First-principles data

| formula | symmetry | theory | result |
|---|---|---|---|
| Sc2Ga2Al | Fdd2, orthorhombic | DFT-r2SCAN | minimum Ga–Al interatomic distance 2.57 Å; minimum Sc–Ga interatomic distance 2.84 Å |
| Ba2Pd3AgGa4 | P-4m2, tetragonal | DFT-r2SCAN | minimum Pd–Ga interatomic distance 2.61 Å; minimum Ag–Ga interatomic distance 2.62 Å; minimum Ba–Pd interatomic distance 3.45 Å |
| C14H13F3O5 | P-1, triclinic | r2SCAN+rVV10 | minimum H–O interatomic distance 0.98 Å; minimum C–H interatomic distance 1.08 Å; minimum C–O interatomic distance 1.21 Å; minimum C–F interatomic distance 1.33 Å; nearest-neighbour spacing d(C–C) 1.39 Å |
| TiNbPd2 | P4/mmm, tetragonal | DFT-r2SCAN | minimum Ti–Pd interatomic distance 2.77 Å; nearest-neighbour spacing d(Nb–Nb) 2.81 Å |
| HfTiCo2Cu2Al2 | P-4m2, tetragonal | DFT-r2SCAN | minimum Co–Al interatomic distance 2.56 Å; minimum Cu–Al interatomic distance 2.56 Å; minimum Ti–Co interatomic distance 2.56 Å; minimum Ti–Cu interatomic distance 2.56 Å; minimum Hf–Cu interatomic distance 2.65 Å |
| Ba4PdAg3 | Pmm2, orthorhombic | DFT-r2SCAN | nearest-neighbour spacing d(Ag–Ag) 2.94 Å; minimum Pd–Ag interatomic distance 2.95 Å; minimum Ba–Pd interatomic distance 3.33 Å; minimum Ba–Ag interatomic distance 3.37 Å |
| C16H12ClNOS | P-1 | r2SCAN+rVV10 | minimum H–N interatomic distance 1.03 Å; minimum C–H interatomic distance 1.08 Å; minimum C–O interatomic distance 1.24 Å; nearest-neighbour spacing d(C–C) 1.34 Å; minimum C–Cl interatomic distance 1.75 Å; minimum C–S interatomic distance 1.75 Å |
| LiPd6Pt | Fm-3m, cubic | DFT-r2SCAN | minimum Li–Pd interatomic distance 2.74 Å; minimum Pd–Pt interatomic distance 2.74 Å |